Computed values

Q: What does rev-vdW-DF2 give for cyclo[CCHCHCHCHCH] adsorbed on N/Ti-terminated TiN(100)?
A: The nearest surface Ti distance from adsorbate C is 2.18 Å and the maximum C-C bond length within the adsorbate is 1.41 Å.

Task: estimate the rev-vdW-DF2 result for cyclo[CH2CH2CHCHCH] adsorbed on Si/Ti-terminated C54-TiSi2(131) (axes a < b < c).
Answer: nearest surface Ti distance from adsorbate C 2.38 Å, nearest surface Si distance from adsorbate C 1.98 Å, nearest surface Ti distance from adsorbate H 2.11 Å, maximum C-C bond length within the adsorbate 1.55 Å and internal C-H bond length of the adsorbate 1.15 Å

Q: What does rev-vdW-DF2 give for CCHCHC adsorbed on Al-terminated γ-TiAl(110)?
A: The nearest surface Ti distance from adsorbate C is 2.05 Å, the nearest surface Al distance from adsorbate C is 2.09 Å, the maximum C-C bond length within the adsorbate is 1.46 Å and the internal C-H bond length of the adsorbate is 1.10 Å.

Q: What does r²SCAN+rVV10 give for acetylacetone (enol) adsorbed on bare Ti(0001) (0.84 intact molecules per nm²) (remark: the slab's magnetism is unchecked; the slab's magnetism is probably much exaggerated; at best metastable, as a reacted form is lower in r2SCAN+rVV10)?
A: The minimum C-Ti distance between adsorbate C and surface Ti is 2.19 Å, the minimum O-Ti distance between adsorbate O and surface Ti is 2.01 Å, the minimum H-Ti distance between adsorbate H and surface Ti is 2.18 Å, the largest change in C-O bond length on adsorption is 0.217 Å, the largest C-C bond length change upon adsorption is 0.165 Å and the largest change in O-H bond length on adsorption is -0.068 Å.

Task: estimate the r²SCAN+rVV10 result for SiMe4 adsorbed on bare rutile TiO2(110) (0.87 intact molecules per nm²).
Answer: minimum C-Ti distance between adsorbate C and surface Ti 2.95 Å